First-principles data

Crystal	Space group	System	Functional	Remark	Result
bulk GaP (F-43m) in which 3.12% of the phosphorus sites are occupied by carbon (impurity density 7.7×10²⁰ cm⁻³)	-	non-SOC calculation, ordered array of neutral impurities, host at its undoped r2SCAN lattice constants	HSE06 on r2SCAN geometries	not checked against measurements	position of the L conduction-band minimum relative to Ec before doping 0.240 eV; change in L-valley energy upon doping, measured from the conduction band edge -0.038 eV; energy separation of the Γ valley from the lowest conduction band minimum in the undoped crystal 0.508 eV; conduction valley shift (EΓ − Ec)_doped − (EΓ − Ec)_undoped -0.048 eV
OH-terminated α-cristobalite SiO2(101) with 4.9 single Si-OH groups per nm²	-	band of the O-H stretch of hydrogen-bonded OH bonded to Si (one mode per cell) at the reacting site before the step O-Hf(C5H5)2Cl* + H2O → O-Hf(C5H5)2(OH)* + HCl (earlier: HfCp2Cl2 binds at O-H and loses Cl as HCl), computational cell 1.6 nm² in area	r2SCAN+rVV10	not checked against measurements	infrared intensity I⊥ (per cell, field perpendicular to the surface plane) 160 km/mol
Co(CH3CH(CH3)NCHCNCH(CH3)CH3)(iPr-dad) adsorbed on Co/Si-terminated CoSi2(110)	-	iPr-dad: 1,4-diisopropyl-1,4-diazabutadiene	rev-vdW-DF2	-	net QTAIM charge on the adsorbate -2.10 e; ΔΦ_ads at an area of 1.62 nm² per adsorbate -1.63 eV; harmonic ν_max of the adsorbate 3066 cm^-1
amorphous SiO2 film on a monolayer of MoS2	-	S atom (bonded to 3 Mo at 2.35 to 2.36 Å; 1.0 Å from the defect's centre; 1.6 Å into the monolayer MoS2 from the interface) at an S vacancy (charge 0; 1.5 Å into the monolayer MoS2 from the interface) in a stack	HSE06 ΔSCF on HSE06+D3(BJ) geometries	atoms' shifts narrowly missed their lab check; one small model of the interface; includes a wider rearrangement of the stack; atoms move off their sites	S 2p binding-energy shift relative to the defect-free monolayer MoS2 mean line -0.10 eV
otherwise clean Si(001)-2×1, with its top layer of Ge	-	band of the symmetric Ge-Si stretch of SiH2 bonded to two Ge (one mode per cell) at the reacting site before the step SiH2* → SiH* + H* (bridging neighbouring atoms of two dimers in one row (Ge and Ge)), 2.4 nm² cell	rev-vdW-DF2	not checked against measurements; less sure, as it couples to atoms that were held	infrared intensity I⊥ (per cell, field perpendicular to the surface plane) 0.1 km/mol
amorphous In-Ga-Zn oxide (In:Ga:Zn = 1:3:2)	-	Zn atom (bonded to 5 O; 3.30 Å from the defect) at an O vacancy (charge +2; the missing O was bonded to 2 Ga and 1 Zn; nearest metals Ga at 1.9 Å, Zn at 2.1 Å, Ga at 2.6 Å, Ga at 3.2 Å and Zn at 3.3 Å)	LAK on r2SCAN geometries	such values missed their lab check; a learned potential made the glass; the sign means little, as η is near 1	⁶⁷Zn quadrupole coupling constant (C_Q) -11.3 MHz
2H-AlN	-	nearest-neighbor Li_Al–Li_Al pair, lowest-energy structure taken separately for each charge	DD-r2SCAN	the pair may not be bound; not checked against measurements	lowest principal value of the force dipole tensor at defect charge q = -3, Fermi level at the top of the valence band (positive when it dilates the crystal) -11.0 eV; middle eigenvalue of the elastic dipole tensor, charge state -3, EF at the valence band maximum (positive for lattice expansion) 24.6 eV; highest elastic dipole principal value for the defect with charge -3, Fermi level at the top of the valence band (expansion positive) 25.0 eV
F-terminated m-HfO2(-111) (18.3 F nm⁻²)	-	top Hf atom (originally bonded to 6 F; already out on the surface, 6.3 Å from its lattice site) carrying 1 NMe3, rebuilt surface structure, A_cell = 1.31 nm²	r2SCAN+rVV10	the surface has many rebuilt forms, and lower ones may exist; the surface is metastable, as it has a lower form	net Bader charge on the Hf atom 2.84 e; sum of the Bader charges of the ligands 0.17 e; displacement of the Hf atom toward the vacuum -0.12 Å; shortest surface bond of the Hf atom 2.06 Å; remaining surface coordination of the Hf atom, ligands excluded 3
hexagonal La2O3	P-3m1	nearest-neighbor N_O–Zr_La pair, charge 0, at a 4-fold site of O, C3v symmetry, local vibrational mode: the highest of 2, mainly a stretch of Zr-N	r2SCAN meta-GGA	its lab check passed, but had no case like this	mode frequency (harmonic) 731 cm^-1; ν̃_harm (¹⁴N → ¹⁵N at the defect's N) 715 cm^-1
the transition state of the gas-phase ligand exchange MoH2Cp2 + TiCl4 → MoHCp2Cl + TiHCl3	-	singlet path	ωB97X-D3(BJ)	-	d(Mo–H) of the breaking bond 2.11 Å; Mo-H Mayer bond order (breaking bond) 0.15; d(Ti–Cl) of the breaking bond 2.35 Å; Ti-Cl Mayer bond order (breaking bond) 0.78; length of the developing molybdenum–chlorine bond 2.89 Å; Mayer bond order of the forming Mo-Cl bond 0.42
hydroxylated wurtzite ZnO(10-10) bearing terminal OH, bridging OH and H2O at 3.0, 3.0 and 3.0 per nm² respectively	-	surface O atom (bonded to H and Zn, and to Ga of the adsorbate; donating an H bond to O; level with the adsorbate-free surface's top heavy atom) beside the adsorbed product of the step O-H* + GaMe3 → O-GaMe2* + CH4, surface coverage 0.75 nm⁻²	PBEsol ΔSCF on r2SCAN+rVV10 geometries	its lab check passed, but had no case like this; the product may have lower forms	O 1s core ionization energy (relative to the vacuum level of the surface with no adsorbate, calibrated using one experimental peak) 535.91 eV; O 1s BE shift from the substrate signal 0.87 eV
WS2 multilayer (6 layers, AbA/BcB/AbA/BcB/CaC/BcB stacking, bottom to top)	-	stacking notation starts at the bottom, capitals mark anions	HSE06-D3(BJ) on r2SCAN+rVV10 geometries	not checked against measurements	potential step ΔV (upper minus lower vacuum) -49.7 mV; out-of-plane 2D polarization (positive upward) -0.440 pC/m
amorphous In-Ga-Zn oxide (In:Ga:Zn = 1:1:2)	-	In atom (neighbours O at 2.11, 2.12, 2.14, 2.18, 2.19 and 2.30 Å; nearest metal In at 3.08 Å), defect-free, quenched sample 7	HSE06 ΔSCF on r2SCAN geometries	not checked against measurements; a learned potential made the glass	indium 3d core-level binding energy minus its mean value in the film without defects -0.48 eV
cubic BAs	F-43m	Ni on B's site, charge +1	DFT (PBEsol)	rough, as its electronic state depends on the k-points; the force constants are rough; sensitive to a small gap between the defect's levels	force constant k of the Ni–As stretch (4 nearest As atoms) 9.9 eV/Å²
anatase TiO2	I41/amd	nearest-neighbor Al_Ti–Y_Ti pair, charge 0, atom: Al with 6 O at 1.80 to 2.02 Å, part of the defect	r2SCAN ΔSCF	such values missed their lab check, which had only other elements	Al 2p BE shift referenced to the aluminum-on-titanium defect with charge -1 0.37 eV; Al 2p BE shift due to initial-state effects, relative to the Al-on-Ti defect at q = -1 0.30 eV; core-hole screening contribution to the Al 2p binding-energy shift with respect to substitutional Al_Ti with charge -1 0.07 eV
NiSi	Pnma	freestanding 3 nm thick membrane with (010) surface orientation, made, slab of 18 atomic layers, ordered N adlayer (3.5 atoms/nm²) on the top surface, 300 K, transport along [100], projected onto atomic spheres	r2SCAN meta-GGA	-	layer-resolved ballistic conductance fraction (layer 6 from the top, mixed Ni–Si plane) 5.7 %; layer-resolved ballistic conductance fraction (layer 7 from the top, mixed Ni–Si plane) 5.7 %; layer-resolved ballistic conductance fraction (layer 8 from the top, mixed Ni–Si plane) 5.6 %; layer-resolved ballistic conductance fraction (layer 9 from the top, mixed Ni–Si plane) 5.6 %; layer-resolved ballistic conductance fraction (layer 10 from the top, mixed Ni–Si plane) 5.6 %; layer-resolved ballistic conductance fraction (layer 11 from the top, mixed Ni–Si plane) 5.7 %
WZ AlN(0001) between (0001)-oriented ruthenium plates with no voltage across them	-	8 cation planes thick, hcp Ru strained to fit the film, abrupt single-domain model, with 2/3 N added for each outermost cation at its top interface	RPBE on r2SCAN+rVV10 geometries	not checked against measurements; such voltages were far off in lab checks, mostly with the wrong sign	built-in potential at zero displacement field (top minus bottom electron barrier) -0.65 V
beta-SiC	-	nearest-neighbor B_C–P_Si pair, 3C polytype, charge +1, spin 1/2, about Cs symmetry, nucleus: P with 3 C at 1.83 Å and 1 B at 1.86 Å, part of the defect, 1.86 Å from the atom with the most spin	r2SCAN on HSE06 geometries	probably depends on the cell's size	net spin within the atom's Voronoi cell 0.003 electrons
Al-doped 180° (010) domain wall (Al on the Hf site) in the polar orthorhombic Pca2_1 phase of HfO2	-	in-register polar layers, tetragonal pattern unchanged, biaxial strain +1% in the plane normal to the polar axis, defect charge -1, non-polar parent-cell position (0, 0, 0), 1 defect/53 Å² of wall	r2SCAN+rVV10	not checked against measurements; uncorrected for its images' field, which can attract the wall	E_bind (defect–wall, positive when attractive) 0.483 eV; abs(ΔE) between the two domains 0.000 eV
Pd2Al3	P-3m1	freestanding 0.84 nm thick membrane with (11-20) surface orientation, made, thickness of 4 atomic planes	r2SCAN meta-GGA	-	relaxed interlayer distance between layers 1 and 2 from the top 2.061 Å; relaxed interlayer distance between layers 2 and 3 from the top 2.103 Å; relaxed interlayer distance between layers 3 and 4 from the top 2.061 Å
amorphous InZnO_x (In/Zn = 1/5)	-	Zn atom (bonded to 4 O; 2.54 Å from the defect) at an O vacancy holding two H (charge 0; as two H on metals; the missing O was bonded to 2 In and 2 Zn; nearest metals Zn at 1.9 Å, In at 2.2 Å, In at 2.5 Å, Zn at 2.7 Å and Zn at 3.6 Å)	HSE06 on r2SCAN geometries	such values missed their lab check; a learned potential made the glass; the sign means little, as η is near 1	⁶⁷Zn quadrupole coupling constant (C_Q) 21.1 MHz
vacant oxygen site near the boundary between (11-20)-oriented ZnO and its amorphous Al2O3 overlayer	-	5.5 Å into the ZnO from interface 1, total charge +2, reaction: H in the O vacancy + H on a nearby anion → the vacancy + H2	r2SCAN + transition-state theory with a kT/h prefactor	one path at one site in one model; not checked against measurements	log10 of the ZPE-corrected reverse rate constant in s⁻¹ at 125 °C 7.9; log10 of the ZPE-corrected reverse rate constant in s⁻¹ at 400 °C 10.2
amorphous multicomponent oxide with In, Ga and Zn cations in a mole ratio of 1:2:1	-	O atom (bonded to 2 In, 1 Ga and 1 Zn; to 2 In and 1 Zn without the defect; 3.88 Å from the defect) at an O vacancy holding two H (charge +2; as one H on metal and a hydroxyl; the missing O was bonded to 1 In, 1 Ga and 1 Zn; nearest metals Zn at 1.9 Å, Ga at 2.1 Å, In at 2.9 Å, Ga at 3.3 Å and Ga at 3.3 Å)	LAK on r2SCAN geometries	such values missed their lab check; a learned potential made the glass	C_Q(¹⁷O) -2.07 MHz
ScN	Fm-3m	sheared along [110] on (001), cell otherwise free to relax	r2SCAN meta-GGA	past the first instability in r2SCAN	volume strain εV under 21% applied shear strain 0.2 %; volume strain εV under 24.5% applied shear strain 0.7 %; volume strain εV under 28% applied shear strain 1.4 %; volume strain εV under 31.5% applied shear strain 2.5 %
F diffusion along the Σ3 (110) twist grain boundary in bcc W	-	-	DFT (PBEsol)	the same calculation in r2SCAN missed its lab check	F interstitial migration barrier along [1-12] 0.72 eV; F interstitial migration barrier along [1-1-1] 0.76 eV
amorphous ZrSiO4	-	reaction Zr-O + NH3 → Zr-NH2 + H-O of one molecule with one Zr-O bond, mean over 3 typical bonds	rev-vdW-DF2 on r2SCAN+rVV10 geometries	the same calculation in r2SCAN+rVV10 missed its lab check on reaction energies; a learned potential made the glass; the search is unsure in glasses with a metal; at some sites the attacked bond doesn't fully break; at some sites it includes a lasting rearrangement of the glass	reaction energy ΔE referenced to the isolated molecule and the bare glass, negative if favorable 1.03 eV
Ti	P63/mmc	freestanding 0.51 nm thick membrane with (10-10) surface orientation, made, film of 4 atomic layers, two Ti-terminated surfaces cut 0.85 Å above the underlying layer, conduction along [1-210] at 300 K, site-projected using atomic spheres	r2SCAN meta-GGA	a lower magnetic state may have been missed; magnetic here, unlike the bulk, perhaps spuriously; functionals differ widely on its moments	fraction of the ballistic conductance carried by layer 1 from the top 26.3 %; fraction of the ballistic conductance carried by layer 2 from the top 23.7 %
ZrSi2	Cmcm	interstitial phosphorus diffusion, P on the Si site with that atom kicked out in the ground state, along the fastest diffusion direction, [100]	r2SCAN+rVV10 + harmonic transition-state theory on rescaled r2SCAN geometries and vibrations	not checked against measurements; one saddle of the network is mostly a move of host atoms, with an assumed prefactor; a lower path may have been missed; most of the impurity would be trapped at vacancies, so a measured diffusivity would be lower	log10 diffusivity (m²/s, T = 100 °C) -21.2; log10 diffusivity (m²/s, T = 400 °C) -14.8; log10 diffusivity (m²/s, T = 800 °C) -11.9; activation energy for diffusion from the Arrhenius slope at 400 °C 1.06 eV; log₁₀ of the diffusivity prefactor in m²/s at 400 °C -6.9
amorphous In-Zn oxide (In:Zn = 1:1)	-	Zn atom (bonded to 4 O; 3.28 Å from the defect) at interstitial H (charge -1; as a hydroxyl; nearest metals Zn at 2.3 Å, Zn at 2.5 Å, In at 2.8 Å, Zn at 3.3 Å and In at 3.3 Å)	r2SCAN meta-GGA	not checked against measurements; a learned potential made the glass; it may ionize in a larger cell; metals trap two of the electrons, and in HSE06 such forms are almost never as stable as charge +1; without the cell's charged background, about 0.2 eV higher per unit of positive charge; with the core hole its sign may differ	ΔEB(Zn 1s, initial state) with respect to the pristine-film Zn average -0.02 eV; initial-state Zn 1s core-level binding energy shift relative to the same atom in the defect-free structure -0.08 eV
RhSi	Pnma	vacancy-mediated migration of gallium, Si-site species + V_Si pair, cell setting with b < a < c	RPBE on r2SCAN geometries	not checked against measurements; activation energies built on it missed their lab check	energy barrier for migration parallel to [010] 0.87 eV; upper bound on the barrier to 3D long-range migration, Em 1.77 eV; peak energy of the highest impurity–vacancy exchange step, measured from the most strongly bound impurity–vacancy pair 0.76 eV
reaction Ti(CH3)Cl3(g) + 2 SiHCl3(g) + 4 H2(g) → TiSi2(s) + CH4(g) + 9 HCl(g)	-	-	CCSD(T) with measured sublimation enthalpies and rev-vdW-DF2's formation energy of the solid	-	heat of reaction at 298 K (ΔH) 5.11 eV
m-HfO2	-	nearest-neighbor Lu_Hf–Ta_Hf pair, lowest-energy structure taken separately for each charge	HSE06 hybrid DFT	not checked against measurements	relaxation volume for q = -1, EF at the VBM 3.5 Å³; relaxation volume (charge state -1, electron reservoir at the CBM) 3.5 Å³